Calculated properties

compound	symmetry	theory	energy of formation [eV/atom]	experiment
NbAs3O8	Pc	r2SCAN meta-GGA	-1.7	-
YAl	Cmcm	r2SCAN meta-GGA	-0.5	-
Sr<sub>2</sub>Ga<sub>3</sub>Si	#187	r2SCAN meta-GGA	-0.6	-
CaHg<sub>2</sub>	#191	r2SCAN meta-GGA	-0.5	CaHg2 (phase not stated): formation enthalpy -169 kJ/mol, or -0.584 eV/atom (298 K, Knudsen effusion mass spectrometry)
CuHg<sub>2</sub>AlS<sub>4</sub>	#82	r2SCAN+rVV10	-0.6	-
AcMnO<sub>3</sub>	#221	r2SCAN meta-GGA	-3.0	-
Ca5Ni2As	I4/mcm	r2SCAN meta-GGA	-0.4	-
CaMg<sub>4</sub>Cd<sub>2</sub>	#136	r2SCAN meta-GGA	-0.2	-
Ni7Zn6Ge2	Fd-3m	r2SCAN meta-GGA	-0.2	-
Sm<sub>2</sub>CdSb<sub>4</sub>	#115	r2SCAN meta-GGA	-0.8	-
hexagonal Ni<sub>2</sub>Si	-	r2SCAN meta-GGA	-0.5	Ni2Si (anti-PbCl2 type, low-temperature form, Pnma): formation enthalpy -132 kJ/mol, or -0.455 eV/atom (298 K)
Ti2Ni2Sn	P42/mnm	r2SCAN+rVV10	-0.5	-